Simulation summary

| crystal | symmetry | method | refractive index in the long-wavelength limit | clamped-ion dielectric permittivity ε(∞) | real refractive index (589 nm) | Δn (long-wavelength limit) | Δn at 589 nm | Abbe number |
|---|---|---|---|---|---|---|---|---|
| BaFe2Cl8 | #15 | r²SCAN+U+rVV10 shifted to the HSE06 gap | 1.77 | 3.12 | 1.82 | 0.033 | 0.043 | 16 |